We ran r2SCAN shifted to the HSE06 gap on SnB2S4 (space group P2_1/c) and found that its long-wavelength index of refraction is 2.67, its electronic contribution to the dielectric constant is 7.15, its index of refraction n for 589 nm light is 2.90, its long-wavelength birefringence is 0.065, its birefringence at a wavelength of 589 nm is 0.079 and its photon energy at which the direct absorption coefficient reaches 1 μm⁻¹ is 2.81 eV.
We ran r2SCAN+rVV10 shifted to the HSE06 gap on HgGeBr2 (space group R3m) and found that its long-wavelength index of refraction is 2.53, its electronic contribution to the dielectric constant is 6.39, its index of refraction n for 589 nm light is 2.77, its long-wavelength birefringence is 0.024, its birefringence at a wavelength of 589 nm is 0.045 and its photon energy at which the direct absorption coefficient reaches 1 μm⁻¹ is 2.84 eV.
We ran r2SCAN+rVV10 shifted to the HSE06 gap on Sr2SiS4 (space group Pnma) and found that its long-wavelength index of refraction is 2.00, its electronic contribution to the dielectric constant is 4.01, its index of refraction n for 589 nm light is 2.06, its long-wavelength birefringence is 0.015, its birefringence at a wavelength of 589 nm is 0.015 and its Abbe number Vd is 24.
When C15H11BrN2O (space group P-1) is calculated with r2SCAN+rVV10 shifted to the HSE06 gap, the long-wavelength index of refraction is 1.86, the electronic contribution to the dielectric constant is 3.47, the index of refraction n for 589 nm light is 1.94, the long-wavelength birefringence is 0.500, the birefringence at a wavelength of 589 nm is 0.602 and the Abbe number Vd is 14.